Simulation summary

DFT (LDA) gives a (111) superlattice composed of the perovskites SrTiO3 and BaTiO3 (repeating sequence of 2 then 2 cation planes, unstressed cell) (remark: not checked against measurements) an energy with respect to 0.5 SrTiO3 + 0.5 BaTiO3 in their perovskite phases of 24.3 meV per formula unit.

DFT (LDA) gives a perovskite cell of 8 SrTiO3 units with 4 of its strontium atoms replaced by barium (a single unstressed quasi-random cell) (remark: not checked against measurements) an energy with respect to 0.5 SrTiO3 + 0.5 BaTiO3 in their perovskite phases of 18.9 meV per formula unit.